Computed values

Task: estimate the GGA-PBEsol result for a sheet of Sb2Se2Te.
Answer: IP 5.4 eV

Task: estimate the HSE06@PBE result for a chalcopyrite magnesium germanium diphosphide(110) slab (4.1 Å thick).
Answer: IP 6.1 eV

Task: estimate the HSE06@PBE result for a (0001) film of Si3N4 (about 7 Å thick).
Answer: IP 6.7 eV

Q: What does GGA-PBE give for a Ga3P2As(010) slab [#44] (11.8 Å thick)?
A: The IP is 5.1 eV.

Task: estimate the GGA-PBEsol result for an Al2NP(11-20) slab [#160] (6.9 Å thick).
Answer: IP 5.3 eV

Task: estimate the HSE06@PBE result for a sheet of Sb2S3 [C2/m] (1 layer).
Answer: IP 6.5 eV

Task: estimate the LDA result for a freestanding sheet of WMoS2Te2 [#8] (1 monolayer) (remark: doubtful).
Answer: IP 6.0 eV

Q: What does optB88-vdW give for a wurtzite aluminum monophosphide(10-10) slab (6.7 Å thick)?
A: The IP is 6.0 eV.

Task: estimate the GGA-PBEsol result for an ordered Cd0.5Zn0.5Te(11-20) slab [#156] (4.4 Å thick).
Answer: IP 5.6 eV

Q: What does GGA-PBEsol give for a slab model of the (10-10) surface of ZnS (zinc monosulfide) (about 10 Å thick, with selenium in place of the outermost sulfur)?
A: The IP is 5.5 eV.

Task: estimate the r²SCAN result for the (100) surface of SiGe [Iba2] (13.5 Å film, hydrogen-capped).
Answer: IP 4.2 eV

Task: estimate the HSE06 result for a freestanding sheet of InGaSe3 [#160] (1 monolayer) (remark: doubtful).
Answer: IP 6.7 eV